DFT results

With r²SCAN on r²SCAN+rVV10 geometries, we obtain for a Sn atom (in C6H18N3Sn; bonded to 3 N, and to 3 O of the surface) of the adsorbed product of the step O-H* + Sn(NMe2)4 → O-Sn(NMe2)3* + HNMe2 on hydroxylated monoclinic HfO2(-111) slab carrying 2.3 terminal OH groups, 2.3 bridging OH groups and 2.3 H2O molecules per square nanometer of surface (coverage 0.76 per nm²) (remark: the product may have lower forms) a Bader charge of Sn (ground state) of 2.31 e, a Bader charge of Sn (with the core hole, counting its charge) of 2.53 e and an adsorbate's gain of Bader electrons with the core hole (which overstates the charge transfer) of 0.31.

Calculations on a Sn atom (in C2H7O3Sn; bonded to 3 O, and to 2 O of the surface) of the adsorbed product of the step O-Sn(OMe)3* + H2O → O-Sn(OH)(OMe)2* + MeOH (earlier: Sn(OMe)4 monomer binds at O-H and loses OMe as MeOH) on InGaZnO4 (amorphous, 6.9 surface OH per nm²) (coverage 0.86 per nm²) with r²SCAN on r²SCAN+rVV10 geometries (remark: one small patch, and a learned potential made the glass; the surface is metastable, as it has a lower form; the product may have lower forms) yield a Bader charge of Sn (ground state) of 2.44 e, a Bader charge of Sn (with the core hole, counting its charge) of 2.73 e and an adsorbate's gain of Bader electrons with the core hole (which overstates the charge transfer) of 0.38.

Calculations on one Sn adatom on free-standing monolayer 1H-MoS2 with one Mo replaced by Re (where it lands) with r²SCAN+rVV10 yield a Bader charge of Sn of 0.38 e, a Hirshfeld moment of Sn of 1.22 μB, a net spin moment of 1 μB and a shortest Sn-S distance of 2.51 Å.